When gallium on the silicon site near the interface of SiO2 on polar-face Al0.25Ga0.75N (1.8 Å into the amorphous SiO2 from interface 1, the metal face, (0001), of Al0.25Ga0.75N against SiO2, at a site bonded to 4 O) is calculated with TASK (remark: one site in one model; the same calculation in HSE06 missed its lab check), the transition level above valence band of Al0.25Ga0.75N (0/-1) is 0.33 eV.
We ran HISS on an N vacancy near the interface of Si3N4 on the polar faces of Al0.25Ga0.75N (3.9 Å into the Al0.25Ga0.75N from interface 1, the metal face, (0001), of Al0.25Ga0.75N against Si3N4, at a site bonded to 4 Ga) (remark: one site in one model; a metastable level in HSE06; the same calculation in HSE06 missed its lab check) and found that its transition level above valence band of Al0.25Ga0.75N (+3/+2) is 1.10 eV and its transition level above valence band of Al0.25Ga0.75N (+2/+1) is 1.02 eV.
When interstitial H near the Al2O3/Al0.25Ga0.75N(0001) interface (0.9 Å into the Al0.25Ga0.75N from interface 2, the N face, (000-1), of Al0.25Ga0.75N against Al2O3, bonded to 1 N at charge +1, bonded to 2 Al at charge -1) is calculated with TASK (remark: one site in one model; one charge is only metastable; the H stays a proton, with its electrons on the stack's own atoms; the same calculation in HSE06 missed its lab check), the transition level above valence band of Al0.25Ga0.75N (+1/0) is 4.42 eV.